Relaxed structures from a DFT study of these cases:
- a CuInP2S6-type monolayer of AgBiP2Se6 in its polar form; the polar form is taken with its dipole pointing up
- a CuInP2S6-type monolayer of AgBiP2Se6 at the transition state of uniform polarization reversal; the polar form is taken with its dipole pointing up

They can include metastable forms, forms that only their symmetry keeps from distorting, and reference structures, such as a clean host or a free molecule. Many lattices were held, and may come from another functional.

A free-standing sheet (1 Ag, 1 Bi, 2 P and 6 Se atoms), relaxed in r2SCAN+rVV10 with the lattice free:
10
Lattice="5.7687 -3.3306 0 5.7687 3.3306 0 0 0 18" pbc="T T F"
Se 5.583 -1.246 7.208
Se 1.898 -0.881 7.208
Se 4.056 2.127 7.208
P 0 0 7.836
Bi 7.692 0 8.877
Ag 3.846 0 9.24
P 0 0 10.108
Se 7.543 -2.239 10.792
Se 9.705 0.991 10.792
Se 5.827 1.248 10.792

A free-standing sheet (1 Ag, 1 Bi, 2 P and 6 Se atoms), relaxed in r2SCAN+rVV10:
10
Lattice="5.7687 -3.3306 0 5.7687 3.3306 0 0 0 18" pbc="T T F"
Se 5.582 -1.246 7.212
Se 1.9 -0.88 7.213
Se 4.058 2.126 7.211
P 0.001 0 7.839
Bi 7.692 0 8.878
Ag 3.842 0.002 9.246
P 0 0 10.111
Se 7.541 -2.237 10.796
Se 9.705 0.989 10.795
Se 5.829 1.248 10.794

A free-standing sheet (1 Ag, 1 Bi, 2 P and 6 Se atoms), relaxed in r2SCAN+rVV10:
10
Lattice="5.7687 -3.3306 0 5.7687 3.3306 0 0 0 18" pbc="T T F"
Se 5.703 -1.246 7.203
Se 1.838 -0.985 7.202
Se 3.997 2.232 7.201
P 0 0 7.863
Ag 3.843 0 9
Bi 7.692 0 9
P 0 0 10.137
Se 3.997 -2.232 10.799
Se 1.838 0.985 10.798
Se 5.703 1.246 10.797

A free-standing sheet (1 Ag, 1 Bi, 2 P and 6 Se atoms), relaxed in r2SCAN+rVV10 while held at one point of the path of reversal:
10
Lattice="5.7687 -3.3306 0 5.7687 3.3306 0 0 0 18" pbc="T T F"
Se 5.702 -1.247 7.204
Se 1.835 -0.985 7.204
Se 3.994 2.231 7.206
P 5.767 3.33 7.866
Ag 3.856 -0.002 9.002
Bi 7.69 0.001 9.003
P 5.768 -3.33 10.14
Se 3.995 -2.232 10.801
Se 1.839 0.985 10.798
Se 5.704 1.248 10.804

A free-standing sheet (1 Ag, 1 Bi, 2 P and 6 Se atoms), relaxed in PBEsol with the lattice free:
10
Lattice="5.7077 -3.2953 0 5.7077 3.2953 0 0 0 18" pbc="T T F"
Se 5.342 -1.199 7.362
Se 1.999 -0.732 7.362
Se 4.075 1.93 7.362
P 0 0 7.909
Bi 7.61 0 8.839
Ag 3.805 0 9.675
P 0 0 10.175
Se 7.421 -2.086 10.879
Se 9.512 0.879 10.879
Se 5.898 1.207 10.879

A free-standing sheet (1 Ag, 1 Bi, 2 P and 6 Se atoms), relaxed in PBEsol:
10
Lattice="5.7077 -3.2953 0 5.7077 3.2953 0 0 0 18" pbc="T T F"
Se 5.338 -1.197 7.247
Se 1.997 -0.73 7.242
Se 4.074 1.93 7.244
P 5.706 -3.295 7.791
Bi 7.61 0.001 8.718
Ag 3.809 -0.003 9.569
P 0.001 0 10.058
Se 7.421 -2.085 10.759
Se 9.51 0.875 10.762
Se 5.902 1.207 10.762

A free-standing sheet (1 Ag, 1 Bi, 2 P and 6 Se atoms), relaxed in PBEsol:
10
Lattice="5.7077 -3.2953 0 5.7077 3.2953 0 0 0 18" pbc="T T F"
Se 5.612 -1.201 7.209
Se 1.86 -0.964 7.207
Se 3.944 2.168 7.206
P 0.001 0.001 7.862
Ag 3.8 0 9
Bi 7.612 0 9
P 0.001 -0.001 10.138
Se 3.944 -2.168 10.794
Se 1.86 0.964 10.793
Se 5.612 1.201 10.791

A free-standing sheet (1 Ag, 1 Bi, 2 P and 6 Se atoms), relaxed in PBEsol while held at one point of the path of reversal:
10
Lattice="5.7077 -3.2953 0 5.7077 3.2953 0 0 0 18" pbc="T T F"
Se 5.611 -1.204 7.208
Se 1.857 -0.963 7.21
Se 3.939 2.166 7.213
P 11.413 -0.001 7.865
Ag 3.82 -0.004 9.003
Bi 7.608 0.002 9.003
P 5.707 -3.294 10.141
Se 3.941 -2.167 10.796
Se 1.86 0.964 10.792
Se 5.613 1.205 10.8

A free-standing sheet (1 Ag, 1 Bi, 2 P and 6 Se atoms), relaxed in LDA with the lattice free:
10
Lattice="5.6486 -3.2612 0 5.6486 3.2612 0 0 0 18" pbc="T T F"
Se 5.245 -1.172 7.38
Se 2.011 -0.695 7.38
Se 4.041 1.867 7.38
P 0 0 7.905
Bi 7.531 0 8.805
Ag 3.766 0 9.723
P 0 0 10.163
Se 7.348 -2.042 10.861
Se 9.391 0.862 10.861
Se 5.855 1.179 10.861

A free-standing sheet (1 Ag, 1 Bi, 2 P and 6 Se atoms), relaxed in LDA:
10
Lattice="5.6486 -3.2612 0 5.6486 3.2612 0 0 0 18" pbc="T T F"
Se 5.242 -1.171 7.265
Se 2.01 -0.694 7.261
Se 4.041 1.867 7.262
P 5.648 -3.261 7.788
Bi 7.532 0 8.685
Ag 3.768 -0.001 9.614
P 0 0 10.045
Se 7.349 -2.041 10.742
Se 9.39 0.86 10.744
Se 5.858 1.18 10.744

A free-standing sheet (1 Ag, 1 Bi, 2 P and 6 Se atoms), relaxed in LDA:
10
Lattice="5.6486 -3.2612 0 5.6486 3.2612 0 0 0 18" pbc="T T F"
Se 5.535 -1.175 7.22
Se 1.863 -0.944 7.218
Se 3.901 2.121 7.217
P 0 0.001 7.865
Ag 3.762 0 9
Bi 7.532 0 9
P 0 -0.001 10.135
Se 3.901 -2.121 10.783
Se 1.863 0.944 10.782
Se 5.535 1.175 10.78

A free-standing sheet (1 Ag, 1 Bi, 2 P and 6 Se atoms), relaxed in LDA while held at one point of the path of reversal:
10
Lattice="5.6486 -3.2612 0 5.6486 3.2612 0 0 0 18" pbc="T T F"
Se 5.534 -1.177 7.219
Se 1.86 -0.944 7.221
Se 3.897 2.12 7.223
P 11.295 -0.001 7.868
Ag 3.776 -0.002 9.003
Bi 7.53 0.002 9.003
P 5.648 -3.26 10.138
Se 3.898 -2.121 10.786
Se 1.863 0.944 10.781
Se 5.536 1.178 10.788
